We ran RPBE ΔSCF on r2SCAN+rVV10 geometries on a surface Ru atom (bonded to 9 Ru, and to Cl of the adsorbate; 1.2 Å below the adsorbate-free surface's top heavy atom) beside intact adsorbed Si(nPr)Cl3 on (2×2)-O/Ru(0001) (0.25 ML, hcp hollow) (surface concentration Γ = 0.99 nm⁻²) (remark: its lab check passed, but had no case like this; at best metastable, as a reacted form is lower) and found that its E_B(Ru 3d5/2) (E_F = 0, calibrated to one experimental line) is 279.61 eV and its ΔBE(Ru 3d5/2) vs. the substrate peak is -0.39 eV.